Simulation summary

[DFT-PBE] tetragonal V₄TiSi₃ [I4/mcm]: theoretical bandgap = 0.0 eV